Computed values

We ran PBEsol ΔSCF on r²SCAN+rVV10 geometries on a surface Ag atom (bonded to 9 Ag, and to Zn of the adsorbate; level with the adsorbate-free surface's top heavy atom; one of 3 alike) beside the adsorbed product of the step ZnEt2 → ZnEt* + Et* on pristine Ag(111) (0.87 nm⁻² coverage) (remark: its lab check passed, but had no case like this; the product may have lower forms) and found that its Ag 3d5/2 core-level binding energy relative to EF (calibrated against one experimental peak) is 368.30 eV and its binding energy offset of the silver 3d5/2 photoemission peak from the substrate's own peak is -0.01 eV.